Computed values

GGA-PBE gives La2MnVO6 (space group P4/mmm) a density of states within about 0.2 eV of the Fermi energy of 0.423 states/eV per atom, a spin polarization near the Fermi level of 28.92 % and a maximum atom-resolved spin moment of 2.867 μB.